First-principles data

With r2SCAN+rVV10, we obtain for amorphous GeSiSe (atomic ratio Ge:Si:Se = 43:20:37) (remark: a learned potential made the glass; this method failed its lab check; its conductivities tend to be low) a Allen-Feldman thermal conductivity at 300 K of 0.227 W/(m K) and a thermal diffusivity at 300 K of 0.154 mm²/s.
With r2SCAN+rVV10, we obtain for amorphous GeTeSeS (atomic ratio Ge:Te:Se:S = 34:26:30:10) (remark: a learned potential made the glass) a harmonic heat capacity (500 K) of 0.288 J/(g K) and a harmonic heat capacity (600 K) of 0.290 J/(g K).
With r2SCAN+rVV10, we obtain for amorphous C63B20N17 at 2.877 g/cm³ (remark: a learned potential made the glass; this method failed its lab check; its conductivities tend to be low) a Allen-Feldman thermal conductivity (100 K) of 0.449 W/(m K), a Allen-Feldman thermal conductivity (150 K) of 0.860 W/(m K), a Allen-Feldman thermal conductivity (200 K) of 1.28 W/(m K), a Allen-Feldman thermal conductivity (250 K) of 1.66 W/(m K), a Allen-Feldman thermal conductivity (400 K) of 2.48 W/(m K) and a Allen-Feldman thermal conductivity (500 K) of 2.80 W/(m K).
With r2SCAN+rVV10, we obtain for amorphous GeSbTe (atomic ratio Ge:Sb:Te = 17:18:65) (remark: a learned potential made the glass) a mean Born charge (Ge) of 2.16 e, a mean Born charge (Sb) of 3.58 e and a mean Born charge (Te) of -1.56 e.
Calculations on Y on Al's site in amorphous AlN with HSE06 hybrid DFT (remark: this method missed its lab check in oxides; a learned potential made the glass; only 2 of 6 sites gave a value) yield a standard deviation over sites of the vertical level above valence band (charge +1 to 0) of 0.05 eV and a standard deviation over sites of the vertical level above valence band (charge 0 to +1) of 0.17 eV.
Calculations on amorphous Si$_{17.9}$Al$_{14.3}$Ge$_{3.6}$O$_{64.3}$ with r2SCAN+rVV10 (remark: a learned potential made the glass) yield a harmonic heat capacity (100 K) of 0.251 J/(g K), a harmonic heat capacity (150 K) of 0.400 J/(g K), a harmonic heat capacity (200 K) of 0.526 J/(g K), a harmonic heat capacity (250 K) of 0.630 J/(g K), a harmonic heat capacity (300 K) of 0.715 J/(g K) and a harmonic heat capacity (400 K) of 0.841 J/(g K).
Calculations on amorphous Al$_{32}$Y$_{4.8}$Sc$_{3.2}$O$_{60}$ with r2SCAN+rVV10 (remark: a learned potential made the glass) yield a density of 3.588 g/cm³, a Young's modulus of 146.812 GPa, a mean coordination of the cations of 5.017, a mean bond length of 1.928 Å and a formation energy of -3.351 eV/atom.
With r2SCAN+rVV10, we obtain for amorphous Ta$_{12.8}$Hf$_9$Al$_{5.1}$Zr$_{5.1}$O$_{67.9}$ (remark: a learned potential made the glass) a harmonic heat capacity (500 K) of 0.389 J/(g K) and a harmonic heat capacity (600 K) of 0.404 J/(g K).
Calculations on amorphous Hf42Al25La21Zr12 oxide with r2SCAN+rVV10 (remark: a learned potential made the glass) yield a density of 6.94 g/cm³.
With r2SCAN with HSE06's shift, we obtain for amorphous Ta$_{17}$Ti$_{11.7}$Al$_{2.2}$O$_{69.1}$ (remark: a learned potential made the glass) a calculated Tauc gap of 4.192 eV and a refractive index at 633 nm of 2.190.
Calculations on amorphous Zn$_{23.9}$Sn$_{10.3}$Ga$_{8.5}$O$_{57.3}$ with r2SCAN+rVV10 (remark: a learned potential made the glass) yield a density of 5.81 g/cm³.
Calculations on amorphous InGeTe (atomic ratio In:Ge:Te = 17:22:61) with r2SCAN+rVV10 (remark: a learned potential made the glass) yield a density of 5.61 g/cm³.